Simulation summary

Within r2SCAN, NbCoSi (Pnma) is found to have a volume per atom of 13.2 A^3/atom.

Within r2SCAN+rVV10, Sr3CeS7 (No. 44) is found to have a lattice thermal conductivity along the a axis at 300 K from the Boltzmann transport equation with r2SCAN of 3.15 W/m·K, a lattice thermal cond. κ_latt ∥ b (T = 300 K, r2SCAN, Boltzmann eq.) of 2.76 W/m·K, a r2SCAN BTE lattice thermal conductivity along c at 300 K of 2.31 W/m·K, a mean free path above which phonons carry half of the heat at 300 K (Boltzmann transport, r²SCAN) of 32.4 nm, an isotropic average of the lattice thermal conductivity tensor at 300 K without isotopic disorder (phonon Boltzmann equation, r2SCAN meta-GGA) of 2.75 W/m·K and a relative weight of four-phonon processes in the scattering of heat-conducting phonons at 300 K (r2SCAN Boltzmann transport) of 6.3 %.

Within r2SCAN, the (0001) face of Zr2O (No. 149) is found to have a surface energy γ of 1.67 J/m2.

Sc3InN2 (No. 194) was studied in isotropic Eliashberg theory in r2SCAN, where its r2SCAN superconducting transition temperature from isotropic Eliashberg theory including any spin-orbit correction equals 0.0 K.